Computed values

Crystal & Method & Remark & Result \\
\hline
a-Sn0.44In0.3Zn0.26O1.59 & r²SCAN+rVV10 & a learned potential made the glass & dens. 6.530 g/cm3; E 121 GPa; mean cationic coordination number ⟨CN⟩ 5.39; average nearest-neighbor bond length 2.079 Å; per-atom formation energy -1.74 eV per atom \\
a-Si0.66Ca0.34OxNy (N/(N+O) = 0.07) & r²SCAN+rVV10 & a learned potential made the glass & dens. 2.648 g/cm3; E 67.6 GPa; mean cationic coordination number ⟨CN⟩ 4.60; average nearest-neighbor bond length 1.962 Å; per-atom formation energy -2.98 eV per atom \\
amorphous Zr67N23B10 & r2SCAN meta-GGA & a learned potential made the glass & dens. 6.339 g/cm3; mean coordination 10.6; average nearest-neighbor bond length 2.876 Å; per-atom formation energy -0.821 eV per atom \\
amorphous B12Co57Nb15P16 alloy & r2SCAN meta-GGA & a learned potential made the glass & dens. 7.939 g/cm3; mean coordination 11.6; average nearest-neighbor bond length 2.492 Å; per-atom formation energy -0.212 eV per atom \\
amorphous B12Co16Fe56Ga16 alloy & r2SCAN meta-GGA & a learned potential made the glass & dens. 7.698 g/cm3; mean coordination 12.3; average nearest-neighbor bond length 2.530 Å; per-atom formation energy 0.00932 eV per atom \\
a-In0.42Si0.28Al0.15Sn0.15O1.715 & r²SCAN+rVV10 & a learned potential made the glass & dens. 5.058 g/cm3; E 105 GPa; mean cationic coordination number ⟨CN⟩ 5.03; average nearest-neighbor bond length 1.976 Å; per-atom formation energy -2.32 eV per atom \\
amorphous La42Ti38Al20 oxide & r²SCAN+rVV10 & a learned potential made the glass & dens. 4.963 g/cm3; E 98.6 GPa; mean cationic coordination number ⟨CN⟩ 6.05; average nearest-neighbor bond length 2.211 Å; per-atom formation energy -3.53 eV per atom \\
a-Si0.78Al0.22OxNy (N/(N+O) = 0.35) & r²SCAN+rVV10 & a learned potential made the glass & dens. 2.702 g/cm3; E 133 GPa; mean cationic coordination number ⟨CN⟩ 4.04; average nearest-neighbor bond length 1.706 Å; per-atom formation energy -2.24 eV per atom \\
amorphous Hf69Zn31 oxide & r²SCAN+rVV10 & a learned potential made the glass & dens. 8.654 g/cm3; E 128 GPa; mean cationic coordination number ⟨CN⟩ 5.81; average nearest-neighbor bond length 2.081 Å; per-atom formation energy -3.22 eV per atom \\
amorphous CaO/P$_2$O$_5$-doped SiO$_2$ (13.6 mol% CaO and 4.7 mol% P$_2$O$_5$) & r²SCAN+rVV10 & a learned potential made the glass & dens. 2.415 g/cm3; E 63.7 GPa; mean cationic coordination number ⟨CN⟩ 4.23; average nearest-neighbor bond length 1.742 Å; per-atom formation energy -2.96 eV per atom \\
a-Si0.52Al0.37Ca0.11O1.705 & r²SCAN+rVV10 & a learned potential made the glass & dens. 2.592 g/cm3; E 82.8 GPa; mean cationic coordination number ⟨CN⟩ 4.33; average nearest-neighbor bond length 1.808 Å; per-atom formation energy -3.10 eV per atom \\
a-Ti0.64Nb0.3W0.06O2.21 & r²SCAN+rVV10 & a learned potential made the glass & dens. 4.342 g/cm3; E 97.0 GPa; mean cationic coordination number ⟨CN⟩ 5.60; average nearest-neighbor bond length 1.939 Å; per-atom formation energy -3.06 eV per atom \\
a-Al0.5Zr0.5O1.75 & r²SCAN+rVV10 & a learned potential made the glass & dens. 4.539 g/cm3; E 157 GPa; mean cationic coordination number ⟨CN⟩ 5.65; average nearest-neighbor bond length 2.010 Å; per-atom formation energy -3.45 eV per atom \\
a-Al0.69B0.31OxNy (N/(N+O) = 0.34) & r²SCAN+rVV10 & a learned potential made the glass & dens. 2.808 g/cm3; E 148 GPa; mean cationic coordination number ⟨CN⟩ 3.98; average nearest-neighbor bond length 1.742 Å; per-atom formation energy -2.35 eV per atom \\
amorphous Sn54Ga25In21 oxide & r²SCAN+rVV10 & a learned potential made the glass & dens. 6.403 g/cm3; E 125 GPa; mean cationic coordination number ⟨CN⟩ 5.62; average nearest-neighbor bond length 2.055 Å; per-atom formation energy -1.82 eV per atom \\
a-Ge40Se23Te37 & r²SCAN+rVV10 & a learned potential made the glass & dens. 5.078 g/cm3; E 23.9 GPa; mean coordination 2.81; average nearest-neighbor bond length 2.581 Å; per-atom formation energy -0.0324 eV per atom \\
a-Hf0.79Te0.21O2 & r²SCAN+rVV10 & a learned potential made the glass & dens. 8.300 g/cm3; E 114 GPa; mean cationic coordination number ⟨CN⟩ 5.85; average nearest-neighbor bond length 2.085 Å; per-atom formation energy -3.16 eV per atom \\
a-Hf0.5Al0.25La0.2Ta0.05O1.8 & r²SCAN+rVV10 & a learned potential made the glass & dens. 7.501 g/cm3; E 131 GPa; mean cationic coordination number ⟨CN⟩ 6.11; average nearest-neighbor bond length 2.141 Å; per-atom formation energy -3.60 eV per atom \\
a-Al0.6Ba0.4O1.3 & r²SCAN+rVV10 & a learned potential made the glass & dens. 4.173 g/cm3; E 64.1 GPa; mean cationic coordination number ⟨CN⟩ 5.18; average nearest-neighbor bond length 2.309 Å; per-atom formation energy -3.22 eV per atom \\
a-Al0.6Si0.24Ca0.16OxNy (N/(N+O) = 0.17) & r²SCAN+rVV10 & a learned potential made the glass & dens. 2.968 g/cm3; E 129 GPa; mean cationic coordination number ⟨CN⟩ 4.58; average nearest-neighbor bond length 1.915 Å; per-atom formation energy -2.84 eV per atom \\
a-La0.38Hf0.27Al0.2Ti0.15O1.71 & r²SCAN+rVV10 & a learned potential made the glass & dens. 6.265 g/cm3; E 98.3 GPa; mean cationic coordination number ⟨CN⟩ 6.04; average nearest-neighbor bond length 2.216 Å; per-atom formation energy -3.60 eV per atom \\
a-Ge27S39Sb21Se13 & r²SCAN+rVV10 & a learned potential made the glass & dens. 4.125 g/cm3; E 24.1 GPa; mean coordination 2.75; average nearest-neighbor bond length 2.438 Å; per-atom formation energy -0.163 eV per atom \\
amorphous Hf69Ba31 oxide & r²SCAN+rVV10 & a learned potential made the glass & dens. 7.863 g/cm3; E 94.8 GPa; mean cationic coordination number ⟨CN⟩ 6.55; average nearest-neighbor bond length 2.348 Å; per-atom formation energy -3.62 eV per atom \\
a-Sn0.73Al0.27O1.865 & r²SCAN+rVV10 & a learned potential made the glass & dens. 5.920 g/cm3; E 139 GPa; mean cationic coordination number ⟨CN⟩ 5.57; average nearest-neighbor bond length 2.011 Å; per-atom formation energy -2.08 eV per atom \\